Simulation summary

AlYNAs (P3m1) by PW91 => harmonic mean of the directional hole effective masses 0.310 m0